Calculations on RbKMnF4 in I4mm with r2SCAN+U yield an effective mass of electrons of 0.53 m₀.